Computed values

Crystal; System; Theory; Remark; Result
pristine W(110); "reaction Mo(C6H6)2 → C12H11Mo* + H* (by C-H scission) at a full inhibitor layer of (dimethylamino)trimethylsilane (bound by SiMe3(NMe2) → SiC5H14N* + ½ H2; 2.0 per nm²), at a gas pressure of 10 Pa, in a 1.48 nm² simulation cell"; transition-state theory on r2SCAN+rVV10; "not checked against measurements; a structure isn't fully relaxed; no path to this product was searched; the inhibitors move aside, over an unknown barrier; with estimated vibrations"; "log10(r_net / s⁻¹) per site at 150 °C, competing reactions neglected -10.0; log10(r_net / s⁻¹) per site at 250 °C, competing reactions neglected -8.2; log10(r_net / s⁻¹) per site at 350 °C, competing reactions neglected -7.0"
reaction SiCl2(PH3)(g) + e⁻ → SiCl(PH3)⁺(g) + Cl⁻(g) + e⁻; -; PBE0-D3(BJ)//ωB97X-D3(BJ); not checked against measurements; thermochemical threshold Eth(0 K) 7.28 eV
loss of one H atom from adsorbed CH3C(CH2)O to the N/Ti-terminated TiN(100) surface, leaving CH3C(CH)O* and H*; -; rev-vdW-DF2; -; "breaking C-H bond distance at the TS 1.57 Å; abs(ν_imag) at the TS, rigid slab 631 cm^-1; net adsorbate charge at the transition state from Bader analysis -0.68 e; ZPE(TS) − ZPE(reactant state) -0.12 eV"
thermal ALD of Al3Ta on Al-terminated Al3Ta(110) from Ta((CH3)3CN)(N(CH3)2)3, then AlCl3, then H2; doses: 10 Pa for 2 s then 100 Pa for 10 s then 100 Pa for 10 s, with 5 s purges; a mean-field microkinetic model on optB88-vdW//rev-vdW-DF2 (worse than guessing on published processes); "this model missed its lab check; growth from the precursor alone may be false; the model has no sink for the precursor's carbon, so any that stays limits growth; some by-products' volatility is assumed; saturation is unsure, as dense layers rebuild the surface; no growth of Al3Ta, with solid TaC favoured; that may be false, as this functional puts deposition too far uphill"; "net growth per cycle of aluminum at a deposition temperature of 100 °C 0.00 atoms/nm²; net growth per cycle of tantalum at a deposition temperature of 100 °C 0.00 atoms/nm²"
gaseous CH3C(NH)NH2; 10 Pa mixed with 100 Pa of N2; unimolecular rate theory on ωB97M-V//PBE0-D3(BJ); "this method missed its lab check on main-group rates; faster routes may be missing"; "log10 of the summed rate of all one-step unimolecular decomposition pathways in s⁻¹ at 100 °C -24.3; log10 of the summed rate of all one-step unimolecular decomposition pathways in s⁻¹ at 200 °C -16.4; log10 of the summed rate of all one-step unimolecular decomposition pathways in s⁻¹ at 300 °C -11.2; log10 of the summed rate of all one-step unimolecular decomposition pathways in s⁻¹ at 400 °C -7.6; decomposition temperature at a total one-step unimolecular rate of 0.01 s⁻¹ 645 °C"
fluorite calcium difluoride; La atom occupying a Ca lattice site, lowest-energy configuration for each charge state; DFT-r2SCAN; not checked against measurements; relaxation volume in charge state 0 13.3 Å³
polar dissociation of an isolated Ni(CO)3(N2) molecule to Ni(CO)2(N2)⁻ and CO⁺ by electron impact; -; PBE0-D3(BJ)//ωB97X-D3(BJ); "not checked against measurements; the double hybrid and the other functionals disagree"; thermochemical threshold Eth(0 K) 14.11 eV
amorphous phase of In-Ga-Zn-O with 2:1:3 cation stoichiometry; O atom (bonded to 1 In, 1 Ga and 2 Zn at 1.86 to 2.32 Å), defect-free, melt-quenched sample 2; HSE06 on r2SCAN geometries; "such values missed their lab check; a learned potential made the glass; the sign means little, as η is near 1"; C_Q(¹⁷O) -2.29 MHz